GGA-PBEsol predicts that the band of the Ir-H stretch of IrH bonded to 9 Ir (one mode per cell) at the reacting site before the step Et* + H* → C2H6 (earlier: C2H6 dissociates at a bond to H) on bare Ir(111) (1.0 nm² cell) has a ⟨d⟩ of the stretching bonds of 1.599 Å.